| formula | space group | theory | calculated band gap [eV] |
|---|---|---|---|
| Ga2SeS | R3m | HSE06@PBE | 1.86 |
| La2C2IBr | Cm | PBE+D4 | 0.00 |